{"formula": "bare monoclinic HfO2(-111)", "case": "surface Hf atom (bonded to 5 O, and to C of the adsorbate; 1.0 Å below the adsorbate-free surface's top heavy atom) beside reacted CF2 (split into CF (on Hf and O) and F (on Hf)), coverage 0.76 per nm²", "xc": "PBEsol ΔSCF on r2SCAN+rVV10 geometries", "remark": "its lab check passed, but had no case like this; its calibration, in a metal, may not carry over; other products may be lower; less sure for a transition metal in a compound", "Hf 4f7/2 binding energy (referenced to the vacuum level of the adsorbate-free surface, calibrated to one measured line) [eV]": 21.17}